{"compound": "MnCo₃Pt₂Ni₂", "space_group": "P4̄m2", "method": "PBEsol+DMFT", "largest long-lived d-shell local moment in the paramagnetic state [μ_B]": 3.667, "maximum instantaneous local moment of a d shell [μ_B]": 3.814}